DFT results

formula; system; functional; remark; core-level Se 3d binding-energy shift (relative to the mean line inside the monolayer WSe2 without the defect) [eV]
amorphous HfO2 on monolayer WSe2; "Se atom (bonded to 3 W at 2.50 Å; 3.5 Å from the defect's centre; 1.4 Å into the monolayer WSe2 from the other interface) at a Se vacancy (charge -1; spin moment 1 μB; 1.6 Å into the monolayer WSe2 from the interface) in a stack"; PBEsol ΔSCF on HSE06+D3(BJ) geometries; "atoms' shifts narrowly missed their lab check; one small model of the interface; the mean of any spin-split line"; -0.51